crystal & symmetry & system & theory & remark & result \\
\hline
Hf2 S2 Se4 Ta1 & P3m1 & neutral Ta(Hf) (next to 3 S and 3 Se), 36-site supercell, all Δμ = 0 relative to the elemental phases & rVV10 & - & formation enthalpy 1.86 eV \\
Au4Sn2Bi3 & C2/m & (110) surface, 7.9 Å film & HSE06 hybrid DFT & - & computed electronic band gap 0.00 eV \\
C1 N4 V1 W4 & P3m1 & P(N) (site 4 of 4), 1 out of 16 & HSE06 hybrid DFT & - & electronic density of states near the Fermi level (within about 0.4 eV) 0.284 states/eV per atom \\
Ca3Sb2S4Te2 & C2/m & neutral Te-on-Ca antisite (site 2 of 2), 33-atom cell & LC-ωPBE & - & computed largest spacing between adjacent energy levels near the Fermi level 5.336 eV; computed energy separation between the highest filled and lowest empty states 5.336 eV \\
N1 Te1 Ti3 & Cmcm & neutral V(Ti) (site 1 of 2), 30-site supercell, all Δμ = 0 relative to the elemental phases & optPBE-vdW & doubtful: it includes the strain energy of another functional's geometry & formation enthalpy 2.03 eV \\
Al4 Ru5 W1 & P4/mmm & neutral V(Ru) (site 2 of 3), calculated in a cell of 40 atoms & DFT (PBEsol) & - & electronic density of states near the Fermi level (within about 0.4 eV) 0.688 states/eV per atom \\
4H hexagonal perovskite BaCrO₃ & - & Lu(Ba) (site 1 of 2), 1 out of 8 & r2SCAN meta-GGA & not the ground state; doubtful: the result may have an error that comes from the set-up or the analysis & avg. dopant–NN distance (12 neighbors) 2.834 Å \\
Ag1 Au1 C4 N4 & P2/c & - & vdW-DF3-opt2 & - & computed largest spacing between adjacent energy levels near the Fermi level 2.660 eV; computed energy separation between the highest filled and lowest empty states 2.660 eV \\
Ta2MoN3 & P-62m & neutral Ta-on-Mo antisite, 36-atom cell & DFT (PBEsol) & doubtful: the cell isn't fully relaxed & electronic density of states near the Fermi level (within about 0.4 eV) 0.433 states/eV per atom \\
Al2 Rh1 W1 & Cmmm & - & revTPSS & - & electronic density of states near the Fermi level (within about 0.4 eV) 0.538 states/eV per atom \\
Al4 Hf1 Ni2 Zn1 & I4/mmm & W(Hf), 1 out of 4 & HSE06 hybrid DFT & - & electronic density of states near the Fermi level (within about 0.4 eV) 0.237 states/eV per atom \\
tetragonal AIS & - & Ir(Ag), 1 out of 8 & PBEsol+U & doubtful: the moment doesn't fit the electron count, so bands are partly filled on this k-mesh & net μ_spin per cell 1.111 μ_B; largest on-site spin moment 0.589 μ_B \\
F3 K1 Li2(100) & I4/mmm & 5.6 Å slab & HSE06 hybrid DFT & - & computed smallest valence-to-conduction band gap at the same k-point 7.715 eV \\
Ge1 In1 Te3 & R-3 & 2D form, 1 layer thick & r2SCAN+D3(BJ) & - & electron affinity 4.23 eV \\
Ba2 La1 O6 Ta1 & R-3 & Y(Ba), 1 out of 8 & HSE06 hybrid DFT & doubtful: it includes the strain energy of another functional's geometry & substitution energy 1.40 eV \\
YIn7 & Fm-3m & Ga substituting for In (next to 12 In), 1 in 28 & HISS & - & electronic density of states near the Fermi level (within about 0.4 eV) 0.403 states/eV per atom \\